## HoRh2 [#227]
RPBE results
unit cell dimension a: 7.579 angstrom
measured: a = 7.426 Å (C15 Cu2Mg type)